Calculated properties

1. single Sn impurity in organosilicate low-k glass (SiCOH) with one methyl group for each three Si, defect charge +2, energetically preferred site of each cell, arithmetic mean over cells: r2SCAN meta-GGA (remark: this method missed its lab check; the glass is a bond-switching model) distance from Sn to its nearest atom 2.30 Å